The reaction Zr* + 4 F* + C2H6(g) → Zr vacancy + ZrF3(C2H5)(g) + HF(g) at a top Zr atom (originally bonded to 6 F; already out on the surface, 6.4 Å from its lattice site) on F-terminated m-ZrO₂(1̄11) (18.0 F nm⁻²) (in a rebuilt form of the surface, 1.33 nm² cell) was studied in r2SCAN+rVV10 (remark: this method missed its lab check on which materials etch; the surface has many rebuilt forms, and lower ones may exist; the surface is metastable, as it has a lower form), where its ΔE_rxn per atom removed (overall reaction) equals 4.97 eV.